cubic AlFeMnV in F-43m, no. 216 | DFT (r2SCAN) (remark: doubtful) | ΔH<sub>f</sub> -0.27 eV/atom
monoclinic C<sub>8</sub>H<sub>4</sub>I<sub>2</sub>O<sub>2</sub> in C2/c, no. 15 | r2SCAN+D3(BJ) | ΔH<sub>f</sub> -0.09 eV/atom
trigonal ordered CoSe<sub>0.5</sub>S<sub>0.5</sub> in P-3m1, no. 164 | r2SCAN+rVV10 | ΔH<sub>f</sub> -0.23 eV/atom
orthorhombic MoPt<sub>3</sub> in Pmmn, no. 59 | vdW-DF | ΔH<sub>f</sub> -0.27 eV/atom
hexagonal CSV<sub>2</sub> in P6<sub>3</sub>/mmc, no. 194 | DFT (LDA) | ΔH<sub>f</sub> -0.90 eV/atom
orthorhombic ordered Hf<sub>1.5</sub>Ti<sub>0.5</sub>Ir<sub>3</sub> in Amm2, no. 38 | DFT (r2SCAN) | ΔH<sub>f</sub> -0.77 eV/atom
monoclinic CdCu<sub>2</sub>GeS<sub>3</sub>Se in Cm, no. 8 | DFT (r2SCAN) | ΔH<sub>f</sub> -0.51 eV/atom
FeMoB2 in Amm2 | DFT (LDA) (remark: doubtful: it includes the strain energy of another functional's geometry) | ΔH<sub>f</sub> -0.42 eV/atom
rhombohedral Ag<sub>3</sub>S<sub>3</sub>TeV in R3m, no. 160 | DFT (PBEsol) | ΔH<sub>f</sub> -0.33 eV/atom
tetragonal ordered Hf<sub>0.5</sub>Ti<sub>2.5</sub>Sn<sub>2</sub> in P4/m, no. 83 | PET-OMat-S (machine-learned potential) | ΔH<sub>f</sub> -0.26 eV/atom
CsCaSbCl6 in P312 | PET-OMat-S (machine-learned potential) | ΔH<sub>f</sub> -1.86 eV/atom
tetragonal MgPd<sub>5</sub>Zn<sub>2</sub> in I4/mmm, no. 139 | PET-MAD-S 1.6 (machine-learned potential) | ΔH<sub>f</sub> -0.57 eV/atom